Formula & System & Method & Remark & q(E$_F$ = E$_{VBM}$), a-InGa$_3$Zn$_2$O$_8$ [e] & q(E$_F$ = E$_{CBM}$), a-InGa$_3$Zn$_2$O$_8$ [e] \\
\hline
hydrogen interstitial close to the amorphous Al$_2$O$_3$/amorphous InGa$_3$Zn$_2$O$_8$ interface & 4.0 Å into the amorphous InGa3Zn2O8 from interface 1, bonded to 1 O at charge +1, bonded to 1 Ga + 1 Zn at charge -1 & TASK & one site in one model; shallow levels aren't counted; includes a wider rearrangement of the stack & 1 & -1 \\
V_O + S near the interface of a-HfO$_2$ on a-InGa$_3$Zn$_2$O$_8$ & 0.2 Å into the amorphous HfO2 from interface 1 & TASK & one site in one model; shallow levels aren't counted; includes a wider rearrangement of the stack & 4 & 0.00 \\